Within LAK on r2SCAN geometries, a Ga atom (neighbours O at 1.80, 1.84 and 1.86 Å; nearest metal Zn at 2.84 Å; 2.02 Å from the defect) with the most spin in its sphere at an O vacancy (charge +1; the missing O was bonded to 2 Ga and 2 Zn; nearest metals Zn at 1.9 Å, Ga at 2.0 Å, Ga at 2.5 Å, Zn at 2.6 Å and Zn at 3.1 Å) in amorphous Ga-Zn-O with Ga:Zn = 1:1 (remark: not checked against measurements; a learned potential made the glass; the isotropic part lacks core polarization; this form is never the stable one in HSE06) is found to have an isotropic ⁶⁹Ga hyperfine interaction A_iso of 794 MHz, a smallest-magnitude ⁶⁹Ga A-tensor principal value of 738 MHz, a ⁶⁹Ga hyperfine tensor eigenvalue of second-largest magnitude of 744 MHz and a ⁶⁹Ga hyperfine coupling Azz (largest-magnitude principal value) of 902 MHz. A Ga atom (neighbours O at 1.89, 1.91, 1.92, 1.97 and 2.07 Å; nearest metal Ga at 2.86 Å; 4.48 Å from the defect) at an O vacancy (charge +1; the missing O was bonded to 3 Ga; nearest metals Ga at 1.8 Å, Ga at 2.1 Å, Ga at 3.0 Å, Ga at 3.2 Å and Ga at 3.3 Å) in Ga2O3 in the amorphous state was studied in r²SCAN (remark: not checked against measurements; a learned potential made the glass; this method's Ga and In couplings were 30 to 70% too small in two measured radicals; the isotropic part lacks core polarization; this form is never the stable one in HSE06), where its isotropic ⁶⁹Ga hyperfine interaction A_iso equals 25.3 MHz, its smallest-magnitude ⁶⁹Ga A-tensor principal value equals 24.4 MHz, its ⁶⁹Ga hyperfine tensor eigenvalue of second-largest magnitude equals 24.5 MHz and its ⁶⁹Ga hyperfine coupling Azz (largest-magnitude principal value) equals 27.1 MHz. A Ga atom (neighbours O at 1.81, 1.81 and 1.86 Å; nearest metal Ga at 2.72 Å; 1.59 Å from the defect) at an O vacancy (charge +1; the missing O was bonded to 3 Ga; nearest metals Ga at 1.6 Å, Ga at 1.7 Å, Ga at 2.6 Å, Ga at 3.3 Å and Ga at 3.4 Å) in amorphous Ga-Zn oxide (Ga:Zn = 5:1) was studied in LAK on r2SCAN geometries (remark: not checked against measurements; a learned potential made the glass; the structure isn't a minimum in HSE06; the isotropic part lacks core polarization; this form is never the stable one in HSE06), where its isotropic ⁶⁹Ga hyperfine interaction A_iso equals 708 MHz, its smallest-magnitude ⁶⁹Ga A-tensor principal value equals 645 MHz, its ⁶⁹Ga hyperfine tensor eigenvalue of second-largest magnitude equals 647 MHz and its ⁶⁹Ga hyperfine coupling Azz (largest-magnitude principal value) equals 834 MHz. Within HSE06 on r2SCAN geometries, a Ga atom (neighbours O at 1.84, 1.86, 1.90, 1.97 and 2.24 Å; nearest metal Zn at 2.95 Å; 4.84 Å from the defect) at an O vacancy (charge +1; the missing O was bonded to 2 Ga and 1 Zn; nearest metals Ga at 1.7 Å, Zn at 2.0 Å, Ga at 2.6 Å, Zn at 3.4 Å and Ga at 3.5 Å) in a-InGaZnO (In:Ga:Zn = 1:2:1) (remark: not checked against measurements; a learned potential made the glass; this method's Ga and In couplings were 30 to 70% too small in two measured radicals; the isotropic part lacks core polarization; this form is never the stable one in HSE06) is found to have an isotropic ⁶⁹Ga hyperfine interaction A_iso of 85.0 MHz, a smallest-magnitude ⁶⁹Ga A-tensor principal value of 82.0 MHz, a ⁶⁹Ga hyperfine tensor eigenvalue of second-largest magnitude of 82.0 MHz and a ⁶⁹Ga hyperfine coupling Azz (largest-magnitude principal value) of 92.0 MHz. A Ga atom (neighbours O at 1.82, 1.84, 1.97 and 2.02 Å; H at 1.95 Å; nearest metal Zn at 2.89 Å; 1.95 Å from the defect) at interstitial H (charge 0; as H on metal; nearest metals Zn at 1.7 Å, Ga at 2.0 Å, Zn at 3.3 Å, Zn at 3.7 Å and In at 3.7 Å) in amorphous InGaZnO4 of low density (4.75 g/cm³) was studied in HSE06 on r2SCAN geometries (remark: a learned potential made the glass; the structure isn't a minimum in HSE06; this method's Ga and In couplings were 30 to 70% too small in two measured radicals; the isotropic part lacks core polarization; this form is never the stable one in HSE06), where its isotropic ⁶⁹Ga hyperfine interaction A_iso equals -144 MHz, its smallest-magnitude ⁶⁹Ga A-tensor principal value equals -131 MHz, its ⁶⁹Ga hyperfine tensor eigenvalue of second-largest magnitude equals -147 MHz and its ⁶⁹Ga hyperfine coupling Azz (largest-magnitude principal value) equals -153 MHz. A Ga atom (neighbours O at 1.81, 1.86, 1.87 and 1.89 Å; nearest metal Ga at 2.89 Å; 4.01 Å from the defect) at an O vacancy (charge +1; the missing O was bonded to 3 Ga; nearest metals Ga at 1.2 Å, Ga at 1.8 Å, Ga at 3.3 Å, Ga at 3.6 Å and Ga at 3.6 Å) in amorphous In-Ga oxide (In:Ga = 1:5) was studied in r²SCAN (remark: not checked against measurements; a learned potential made the glass; this method's Ga and In couplings were 30 to 70% too small in two measured radicals; the isotropic part lacks core polarization; this form is never the stable one in HSE06), where its isotropic ⁶⁹Ga hyperfine interaction A_iso equals 408 MHz, its smallest-magnitude ⁶⁹Ga A-tensor principal value equals 396 MHz, its ⁶⁹Ga hyperfine tensor eigenvalue of second-largest magnitude equals 396 MHz and its ⁶⁹Ga hyperfine coupling Azz (largest-magnitude principal value) equals 431 MHz. Within HSE06 on r2SCAN geometries, a Ga atom (neighbours O at 1.84, 1.88, 1.90 and 1.92 Å; nearest metal Ga at 3.02 Å; 6.54 Å from the defect) at an O vacancy (charge +1; the missing O was bonded to 3 Ga; nearest metals Ga at 1.5 Å, Ga at 2.2 Å, Ga at 2.6 Å, Zn at 3.3 Å and Ga at 3.3 Å) in amorphous Ga-Zn-O with Ga:Zn = 2:1 (remark: not checked against measurements; a learned potential made the glass; this method's Ga and In couplings were 30 to 70% too small in two measured radicals; the isotropic part lacks core polarization; this form is never the stable one in HSE06) is found to have an isotropic ⁶⁹Ga hyperfine interaction A_iso of 147 MHz, a smallest-magnitude ⁶⁹Ga A-tensor principal value of 142 MHz, a ⁶⁹Ga hyperfine tensor eigenvalue of second-largest magnitude of 142 MHz and a ⁶⁹Ga hyperfine coupling Azz (largest-magnitude principal value) of 157 MHz. Within r²SCAN, a Ga atom (neighbours O at 1.85, 1.86 and 1.87 Å; nearest metal Zn at 2.56 Å; 2.63 Å from the defect) with the most spin in its sphere at an O vacancy holding one H (charge 0; as H on metal; the missing O was bonded to 1 Ga and 2 Zn; nearest metals Zn at 1.4 Å, Zn at 2.0 Å, Ga at 2.6 Å, Ga at 3.2 Å and Zn at 3.5 Å) in amorphous Ga-Zn-O with Ga:Zn = 1:2 (remark: not checked against measurements; a learned potential made the glass; this method's Ga and In couplings were 30 to 70% too small in two measured radicals; the isotropic part lacks core polarization; this form is never the stable one in HSE06) is found to have an isotropic ⁶⁹Ga hyperfine interaction A_iso of 1374 MHz, a smallest-magnitude ⁶⁹Ga A-tensor principal value of 1307 MHz, a ⁶⁹Ga hyperfine tensor eigenvalue of second-largest magnitude of 1313 MHz and a ⁶⁹Ga hyperfine coupling Azz (largest-magnitude principal value) of 1503 MHz. A Ga atom (neighbours O at 1.81, 1.86, 2.09 and 2.10 Å; nearest metal Zn at 2.92 Å; 1.85 Å from the defect) with the most spin in its sphere at an O vacancy (charge +1; the missing O was bonded to 2 In, 1 Ga and 1 Zn; nearest metals Ga at 1.8 Å, In at 2.3 Å, In at 2.4 Å, Zn at 2.5 Å and Ga at 3.2 Å) in amorphous In-Ga-Zn oxide (In:Ga:Zn = 2:1:3) was studied in LAK on r2SCAN geometries (remark: not checked against measurements; a learned potential made the glass; it may ionize in a larger cell; the isotropic part lacks core polarization; this form is never the stable one in HSE06), where its isotropic ⁶⁹Ga hyperfine interaction A_iso equals 1089 MHz, its smallest-magnitude ⁶⁹Ga A-tensor principal value equals 1044 MHz, its ⁶⁹Ga hyperfine tensor eigenvalue of second-largest magnitude equals 1049 MHz and its ⁶⁹Ga hyperfine coupling Azz (largest-magnitude principal value) equals 1173 MHz. A Ga atom (neighbours O at 1.81, 1.83, 1.87 and 1.90 Å; nearest metal Zn at 3.04 Å; 4.14 Å from the defect) at an O vacancy (charge +1; the missing O was bonded to 1 In, 1 Ga and 1 Zn; nearest metals Ga at 1.7 Å, Zn at 2.0 Å, In at 2.5 Å, Ga at 3.1 Å and In at 3.4 Å) in amorphous In-Ga-Zn oxide (In:Ga:Zn = 1:3:2) was studied in LAK on r2SCAN geometries (remark: not checked against measurements; a learned potential made the glass; the isotropic part lacks core polarization; this form is never the stable one in HSE06), where its isotropic ⁶⁹Ga hyperfine interaction A_iso equals 52.1 MHz, its smallest-magnitude ⁶⁹Ga A-tensor principal value equals 47.7 MHz, its ⁶⁹Ga hyperfine tensor eigenvalue of second-largest magnitude equals 47.9 MHz and its ⁶⁹Ga hyperfine coupling Azz (largest-magnitude principal value) equals 60.7 MHz. Within LAK on r2SCAN geometries, a Ga atom (neighbours O at 1.84, 1.85 and 1.86 Å; nearest metal Zn at 2.62 Å; 3.08 Å from the defect) with the most spin in its sphere at an O vacancy holding one H (charge 0; as H on metal; the missing O was bonded to 2 Ga and 2 Zn; nearest metals Zn at 1.8 Å, Zn at 2.2 Å, Ga at 2.7 Å, Ga at 3.1 Å and Ga at 3.4 Å) in a-InGaZnO (In:Ga:Zn = 1:3:6) (remark: not checked against measurements; a learned potential made the glass; the isotropic part lacks core polarization; this form is never the stable one in HSE06) is found to have an isotropic ⁶⁹Ga hyperfine interaction A_iso of 2299 MHz, a smallest-magnitude ⁶⁹Ga A-tensor principal value of 2224 MHz, a ⁶⁹Ga hyperfine tensor eigenvalue of second-largest magnitude of 2226 MHz and a ⁶⁹Ga hyperfine coupling Azz (largest-magnitude principal value) of 2447 MHz.